First-principles data

formula; symmetry; functional; remark; formation energy per atom [eV atom⁻¹]
hexagonal Nb4AlGeC2; P-6m2; HSE06; -; -0.66
TaW5Mo4; P4/mmm; PET-OMAD-S (machine-learned potential); -; -0.03
tetragonal MgLaSn; I4/mmm; LDA; doubtful: it includes the strain energy of another functional's geometry; -0.62
monoclinic K2Ti2O5; C2/m; PBEsol; -; -2.74
rhombohedral ThOHCl; R-3m; r2SCAN; doubtful: it includes the strain energy of another functional's geometry; -2.58
rhombohedral Ba2PdSe; R-3m; r2SCAN; -; -1.39
orthorhombic Ti2WCo3Al3; Amm2; LDA; doubtful: it includes the strain energy of another functional's geometry; -0.29
orthorhombic FrNa2Bi; Pmmn; r²SCAN+D3(BJ)-ATM+SOC; -; -0.49
trigonal Y3ZnGa2; P-3m1; MS-B86bl; doubtful: it includes the strain energy of another functional's geometry; -0.57
tetragonal Ga2SbS4; I4/m; rMS-RPBEl; doubtful: it includes the strain energy of another functional's geometry; -0.32
trigonal Sb4AsTe7; P-3m1; r²SCAN-L; doubtful: it includes the strain energy of another functional's geometry; -0.04
In2SbAsS6Se2; P1; HSE06; -; -0.28
monoclinic Ba3Zn2Sn3Pb; Cm; PET-OMAD-S (machine-learned potential); -; -0.52
trigonal BaAlAs2O8; P-3m1; PBEsol; -; -1.89
Mn4AuC2As; P-6m2; r2SCAN; -; -0.11
tetragonal LaPd4AlIn; I-4m2; vdW-DF2; -; -0.73